With LAK ΔSCF on r²SCAN geometries, we obtain for an O atom (neighbours Ga at 1.89 Å (which has 4 O), In at 2.12 Å (5 O), In at 2.35 Å (7 O), In at 2.48 Å (6 O); 2.51 Å from the defect) at interstitial H (charge -1; as H on metal; nearest metals In at 1.8 Å, In at 1.9 Å, Ga at 2.8 Å, Ga at 3.2 Å and In at 3.5 Å) in amorphous In-Ga-O with In:Ga = 3:1 (remark: not checked against measurements; a learned potential made the glass; usually not the lowest form at this charge; without the cell's charged background, about 0.2 eV higher per unit of positive charge) a core-level O 1s binding-energy shift (relative to its element's mean in the defect-free film) of -0.15 eV. Calculations on gaseous Rh(CO)(N2) (name: carbonyl(dinitrogen)rhodium) with ωB97M-V without VV10//ωB97X-D3(BJ) yield a dipole moment of 2.09 D. Calculations on the coherent (111) twin boundary in CSi (space group F-43m, cubic) (rotation twin, 2% biaxial tensile strain in the plane) with LDA on r²SCAN geometries (remark: not checked against measurements) yield a fault energy of -1.1 mJ/m². With r²SCAN-D4//ωB97X-D3(BJ), we obtain for the gas-phase dissociative ionization e⁻ + CuCp(py) → CuCp + pyridine⁺ + 2 e⁻ (py: pyridine) (remark: not checked against measurements) a thermochemical threshold energy at 0 K of 10.78 eV. With optB88-vdW on rev-vdW-DF2 geometries, we obtain for an ordered monolayer of the carboxylic acid C7H6O2 (R-COOH → RCOO* + ½ H2, R = phenyl) on bare Co(0001) (3.17 molecules per nm², 1 per cell) (remark: this kind of calculation missed its lab check; such changes were mostly too negative; noisy by about 0.05 eV) a change in work function on coating of -1.47 eV. With rev-vdW-DF2, we obtain for the Rh(111) slab with a single Ta-for-Rh substitution at 4.3 Å depth (remark: this method missed its lab check on pure metals) a substitution energy (Ta taken from solid Ta, Rh returned to solid Rh) of -2.08 eV. Calculations on Cu in an interstitial position in cubic GaP (each chemical potential set to the energy per atom of the pure element) with rev-vdW-DF2 with HSE06 band edges (remark: a lower state may be missing; not checked against measurements) yield a formation energy with Fermi level in mid gap of 1.81 eV and a most stable charge with Fermi level in mid gap of 1 e. Calculations on the gas-phase reaction GeCl2(SMe2) → GeCl2 + Me2S with CCSD(T)//PBE0-D3(BJ) (remark: not checked against measurements) yield a bond dissociation enthalpy at 298 K of 74.4 kJ/mol. With PBEsol on r²SCAN geometries, we obtain for Co on Si's site in Ti5Si3 (space group P63/mcm) a magnetic moment of Co of 0.0 μB. With ωB97M-V/SMD//B3LYP-D4, we obtain for the aqueous cleavage of the Si-Si bond of SiH2-SiH2 in the ring SiH2(SiH2)3 (a cluster model of amorphous silicon) by HF (associative pathway, 3 additional explicit waters, etchant concentration 1 mol/L) (remark: this method missed its lab check) a Gibbs energy barrier at 25 °C (largest rise from the reactants or any minimum reached first) of 73.5 kJ/mol, a log10 of the Eyring rate per bond in s⁻¹ (25 °C, 1 mol/L of etchant) of -0.1 and a log10 of the second-order Eyring rate constant per bond in L mol⁻¹ s⁻¹ (25 °C, dilute limit) of -0.1. Calculations on an O atom (bonded to 1 Ga and 3 Zn; 3.86 Å from the defect) at an O vacancy holding one H (charge -1; as H on metal; the missing O was bonded to 1 In, 1 Ga and 1 Zn; nearest metals Ga at 2.1 Å, Zn at 2.3 Å, Zn at 3.1 Å, In at 3.4 Å and Zn at 3.5 Å) in a-In–Ga–Zn–O with cation ratio In:Ga:Zn = 1:3:6 with HSE06 on r²SCAN geometries (remark: such values missed their lab check; a learned potential made the glass; it may ionize in a larger cell; metals trap two of the electrons, and in HSE06 such forms are almost never as stable as charge +1) yield a quadrupole coupling C_Q of ¹⁷O of -0.86 MHz. Calculations on a nitrogen–silicon divacancy in N2OSi2 (space group Cmc2_1, orthorhombic) (charge +1, spin 1, about C1 symmetry, nucleus: O with 2 Si at 1.62 to 1.63 Å, 2.62 Å from the atom with the most spin) with DFT-HSE06 yield a net p spin on the atom (in its PAW sphere) of 0.035 electrons. With HSE06 on r²SCAN geometries, we obtain for an O atom (neighbours In at 2.14 Å (which has 6 O), In at 2.16 Å (4 O), In at 2.21 Å (5 O); 2.85 Å from the defect) at an O vacancy (charge +1; the missing O was bonded to 2 In and 1 Ga; nearest metals In at 2.1 Å, In at 2.3 Å, Ga at 3.3 Å, In at 3.4 Å and In at 3.6 Å) in amorphous In-Ga-O with In:Ga = 1:1 (remark: not checked against measurements; a learned potential made the glass; it may ionize in a larger cell; this form is never the stable one in HSE06) an isotropic ¹⁷O hyperfine coupling of -68.6 MHz, a principal ¹⁷O hyperfine value (smallest in size) of -58.7 MHz, a principal ¹⁷O hyperfine value (middle in size) of -59.0 MHz and a principal ¹⁷O hyperfine value (largest in size) of -88.2 MHz. Calculations on an O atom (in C2F3O2; bonded to C; accepting 2 H bonds from O) of the adsorbed product of the step OH* + CF3COOH → O2CCF3* + H2O on hydroxylated MgO(111) surface with 13.1 bridging OH groups per nm² (adsorbed at a surface density of 1.09 × 10¹⁴ per cm²) with r²SCAN ΔSCF on r²SCAN+rVV10 geometries (remark: its lab check passed, but had no case like this; the product may have lower forms; less sure, as electrons probably drifted into a level that the hole pulls down) yield a core-level O 1s binding energy (from the vacuum level of the adsorbate-free surface, calibrated to one measured line) of 535.39 eV, a core-level O 1s binding-energy shift (relative to the substrate's own line) of 3.16 eV and a final-state (screening) part of the O 1s shift (relative to the substrate's own line) of 0.46 eV. Calculations on gaseous SF3 (name: sulfur trifluoride) with ωB97M-V//ωB97X-D3(BJ) yield a change in the cation's energy on relaxing from the neutral's geometry of -2.97 eV and a change in the anion's energy on relaxing from the neutral's geometry of -0.78 eV. Calculations on the gas-phase reaction Si2H6 → SiH4 + SiH2 with CCSD(T)//PBE0-D3(BJ) (remark: the same calculation in ωB97M-V missed its lab check) yield a reaction enthalpy at 298 K of 221.7 kJ/mol. With ωB97M-V//r²SCAN+rVV10, we obtain for Zr(NMe2)4 adsorbed on amorphous SiO2 with 4.1 OH per nm² (coverage 0.69 per nm², reacted: ZrC8H26N4 (with H2 from the surface, on O)) (remark: the same calculation in r2SCAN+rVV10 missed its lab check; one small patch, and a learned potential made the glass; the surface is metastable, as it has a lower form; other products may be lower) a reactive adsorption energy from the gas (negative if exothermic) of -3.75 eV. With RPBE//rev-vdW-DF2, we obtain for the reaction MoH2Cp2* + O* → MoH2(cyclo[CCHCHCHCH])(Cp)* + OH* on Mo(110) precovered with 6.8 O per nm² (surface cell area 1.75 nm²) an energy of the transition state less that on the clean surface, both relative to the gas of 1.33 eV. Calculations on an N atom (bonded to 5 Ta at 2.03 to 2.15 Å; 4.3 Å into the electrode from the electrode's outer plane) in a stack of monoclinic HfO2(001) between TaN(001) electrodes with LAK ΔSCF on r²SCAN geometries (remark: atoms' shifts narrowly missed their lab check; one small model of the interface; the stack has a lower, rebuilt form) yield a core-level N 1s binding energy (from the Fermi level, calibrated to one measured line) of 397.34 eV and a core-level N 1s binding-energy shift (relative to the mean line inside the electrode) of -0.29 eV. With r²SCAN + Boltzmann transport with a constant mean free path, we obtain for B2 MgY (space group Pm-3m, cubic) (cell and coordinates from the r²SCAN meta-GGA) (remark: not checked against measurements) a transverse orbital magnetoresistance Δρ/ρ (averaged over three axes, with field times mean free path at 100 T nm) of 0.72 %, a transverse orbital magnetoresistance Δρ/ρ (averaged over three axes, with field times mean free path at 1000 T nm) of 14 %, a longitudinal orbital magnetoresistance Δρ/ρ (averaged over three axes, with field times mean free path at 100 T nm) of 0.37 % and a longitudinal orbital magnetoresistance Δρ/ρ (averaged over three axes, with field times mean free path at 1000 T nm) of 7.1 %. With HSE06 on r²SCAN+rVV10 geometries, we obtain for gallium-doped Hf0.5Zr0.5O2 in the polar Pca2_1 phase, Ga on 6.25% of cation sites with compensating V_O on 1.56% of O sites (uniform switching with polar-spacer interchange, (111) film, ε_biax = -1%, one quasirandom Hf15Zr15Ga2O63 cell) a calculated band gap (at the transition state) of 5.21 eV. Calculations on Ni on Al's site in Al3Nb (space group I4/mmm) (the 4d Al site, D022 structure) with PBEsol + defect scattering theory (remark: not checked against measurements; only the initial slope, as a whole at.% may add far less) yield a residual resistivity in the dilute limit (averaged over directions) of 116 μΩ cm per at.%. With r²SCAN-D4//ωB97X-D3(BJ), we obtain for the gas-phase ion-pair formation e⁻ + CoF → Co⁺ + F⁻ + e⁻ (remark: not checked against measurements; a ground state's spin is unsure) a thermochemical threshold energy at 0 K of 9.39 eV. Calculations on interstitial oxygen in amorphous indium gallium zinc oxide (In:Ga:Zn = 4:2:3) (site whose relaxed q = 0 state is a peroxy group, bonds in Å: first O to Ga 1.92 and Zn 2.08, second O to Zn 1.94 and 1.99) with HISS (remark: a learned potential made the glass; not checked against measurements, and a related check on crystals missed; a single hole may be bound too weakly; one site in one model) yield an effective correlation energy U of -0.84 eV. Calculations on the gas-phase ion-pair formation e⁻ + Nb(OEt)2 → Nb(OEt)⁺ + OEt⁻ + e⁻ with B2GP-PLYP-D3(BJ)//ωB97X-D3(BJ) (remark: not checked against measurements) yield a thermochemical threshold energy at 0 K of 9.61 eV. With DFT-r2SCAN, we obtain for Rh on Al's site in NiAl (space group Pm-3m) (remark: not checked against measurements) a solution energy (against bulk Rh and bulk Al) of 1.28 eV. With DFT-r2SCAN, we obtain for an O atom (bonded to 1 In, 1 Ga and 2 Zn; 3.84 Å from the defect) at an O vacancy holding two H (charge +2; as one H on metal and a hydroxyl; the missing O was bonded to 4 In; nearest metals In at 2.0 Å, In at 2.2 Å, In at 2.3 Å, In at 2.5 Å and Ga at 3.5 Å) in amorphous In-Ga-Zn oxide (In:Ga:Zn = 3:1:2) (remark: such values missed their lab check; a learned potential made the glass; includes a lasting rearrangement of the glass) a quadrupole coupling C_Q of ¹⁷O of 3.17 MHz and a field-gradient asymmetry η of 0.52. With RPBE on rescaled rev-vdW-DF2 geometries, we obtain for Ta replacing one Ni atom at a depth of 3.8 Å in Ni-terminated δ-Ni2Si(100) (indices refer to a cell with b < a < c) (remark: the same calculation in rev-vdW-DF2 missed its lab check on pure metals; the clean slab may be magnetic; a whole plane shifted sideways, so it may depend on the slab's size) a substitution energy (Ta taken from solid Ta, Ni returned to ferromagnetic solid Ni) of 1.34 eV. Calculations on the asymmetric 51° (7 -1 2)/(5 -3 -2) bicrystal boundary in TiSi (FeB prototype) with DFT-r2SCAN (remark: a lower structure may exist) yield a radius of the largest interstitial hole, to the nearest nucleus of 2.24 Å. Calculations on the mean line of the regular N atoms inside the electrode in a stack of amorphous HfO2 capacitor with TiN(001) electrodes and 5.2 excess O atoms per nm² with PBEsol ΔSCF on r²SCAN geometries (remark: one small model of the interface; the stack has a lower, rebuilt form) yield a core-level N 1s binding energy (from the Fermi level, calibrated to one measured line) of 397.50 eV. Calculations on the transition state in the aqueous oxidation of the Si-Si bond of Si(SiH3)2(OH)-SiH3 (a cluster model of silicon) by Br2 (3 further explicit waters, etchant at 1 mol/L, one-step oxidation; at this point: 2 Si-Br bonds form, Si-Si breaks and Br-Br breaks) with B3LYP-D4/C-PCM yield a Si-Si distance (bond to the leaving group) of 2.513 Å, a magnitude of the imaginary frequency of 102 cm-1, a Si-Br distance (forming bond) of 2.904 Å and an angle between the forming bond and the bond to the leaving group of 65 degrees. Calculations on wurtzite GaN alloyed with Sc at 33.3% of cation sites, with Sc filling contiguous (0001) planes in turn (Ga32Sc16N48 periodic cell, no epitaxial constraint, relaxed lattice) with DFT-HSE06 (remark: the same calculation in r2SCAN+rVV10 missed its lab check) yield an optical permittivity perpendicular to c of 5.44 and an optical permittivity along c of 5.42.